DFT results

Task: estimate the r2SCAN meta-GGA result for MgHgS2 (space group R3m) (at 4 GPa).
Answer: ΔV/V_0 -5.771 %